Calculations on K interstitial at the vacancy-type Frank partial in cubic Si in Fd-3m (Burgers vector 1/3⟨111⟩, line along ⟨110⟩, fault plane (111), core structure: 5/7 ring, with every atom fourfold, one defect per 15.4 Å of line) with DFT-r2SCAN yield a nearest-neighbour distance of K in the bulk, charge state +1 of 2.59 Å and a Löwdin charge of K in the bulk, charge state +1 of 0.85 e.